First-principles data

optB88-vdW//rev-vdW-DF2 run on reaction Ir(EtCp)(cod)* → Ir(cyclo[CCH2CH2CHCHCH2CH2CH])(EtCp)* + H* on Ir(111) precovered with 5.6 CO per nm², 1.61 nm² cell, cod: 1,5-cyclooctadiene (remark: the same calculation in rev-vdW-DF2 missed its lab check on clean surfaces' barriers; the barrier may be too high, as the path starts above the reactants' lowest state) finished: forward activation barrier from the adsorbed reactant = 1.19 eV, transition-state destabilization relative to the clean surface, both energies referenced to the gas (positive = less stable) = 0.41 eV
rev-vdW-DF2 run on elementary step CH3OH* → CH2OH* + H* on EtCp-covered Mo(110) (2.3 EtCp nm⁻²), 1.75 nm² cell (remark: this method missed its lab check on clean surfaces' barriers) finished: forward activation barrier from the adsorbed reactant = 0.75 eV, reverse Ea relative to isolated adsorbed products = 1.35 eV
RPBE//rev-vdW-DF2 run on surface reaction RhCl(PF3)2_ads → Rh(PF3)2_ads + Cl_ads on single-crystal Rh(100) (remark: a bond is so stretched that an adsorbate may be little more than its pieces; it probably has a faster way to split) finished: forward activation barrier from the adsorbed reactant = 0.21 eV
rev-vdW-DF2 run on the reaction Ru(PhEt)(chd)* → Ru(cyclo[C(CH2CH2)CHCHCHCHCH])(chd)* + H* on Ru(10-15) precovered with 5.9 O per nm², 1.69 nm² cell, PhEt: ethylbenzene, chd: 1,3-cyclohexadiene (remark: this method missed its lab check on clean surfaces' barriers; a bond is so stretched that an adsorbate may be little more than its pieces; the layer rearranges into a higher form than its reference, and a lower one may exist; the search may have missed a lower arrangement of the layer) finished: forward activation barrier from the adsorbed reactant = 0.63 eV